Computed values

1. regular arsenic-arsenic bond near the interface of Al$_2$O$_3$ with the arsenic-terminated (001) face of In$_{0.5}$Ga$_{0.5}$As, 1.2 Å into the In0.5Ga0.5As from interface 1, the upper As-terminated (001) face of In0.5Ga0.5As against Al2O3, at a site bonded to 1 As + 1 Ga + 1 In, Fermi level at the VBM of In0.5Ga0.5As: HISS (remark: one site in one model; not checked against measurements) E$_f$(q = +2) relative to the neutral as-built site 0.12 eV, E$_f$(q = +1) relative to the neutral as-built site -0.07 eV, E$_f$(q = 0) relative to the neutral as-built site 0.00 eV
2. regular Hf atom (as a self-trapping site) near the interface of amorphous HfO2 on amorphous SiO2, 1.7 Å into the amorphous HfO2 from interface 1, at a site bonded to 6 O, Fermi level at the VBM of amorphous HfO2: HSE06 (remark: one site in one model; not checked against measurements) E$_f$(q = 0) relative to the neutral as-built site 0.00 eV, E$_f$(q = -1) relative to the neutral as-built site 5.11 eV, E$_f$(q = -2) relative to the neutral as-built site 10.61 eV